Simulation summary

YCuTe2 (P3m1, trigonal) by r2SCAN meta-GGA => maximum thickness-mode coupling k_t² for longitudinal bulk acoustic waves 0.7 %, piezoelectric charge coefficient d_33 along the direction of its maximum 4.1 pC/N, piezoelectric coefficient e_33 along the direction of its maximum 0.30 C/m², max. clamped-film piezoelectric constant e31,f 0.15 C/m², g_33,max 29.3 mV m/N, highest thin-film figure of merit for energy harvesting (e31,f²/ε) 0.1 GPa